We ran ωB97X-D3(BJ) on the reactant complex of the gas-phase reaction Zr(N(CH3)2)4 + cyclo[NHSiH2NHSiH2] → Zr(cyclo[NSiH2NHSiH2])(N(CH3)2)3 + HN(CH3)2 (singlet; second reactant: a molecular model of a silazane ring of two Si; surface modeled: silicon nitride) and found that its Zr-Si distance (additional bond between the two reactants) is 2.86 Å, its Zr-Si Mayer bond order (additional bond between the two reactants) is 0.19, its Zr-H distance (additional bond between the two reactants) is 2.38 Å, its Zr-H Mayer bond order (additional bond between the two reactants) is 0.17, its N-Si distance (additional bond between the two reactants) is 1.96 Å and its N-Si Mayer bond order (additional bond between the two reactants) is 0.69.